Calculated properties

N on C's site near the interface of nitrided SiO2 on the polar faces of 4H-SiC, Si-face 4H-SiC(0001)/nitrided SiO2 interface 1, 3.8 Å on the 4H-SiC side | HISS (remark: one site in one model; the same calculation in HSE06 missed its lab check) | thermodynamic transition level ε(+1/-1) relative to the 4H-SiC valence band maximum 3.67 eV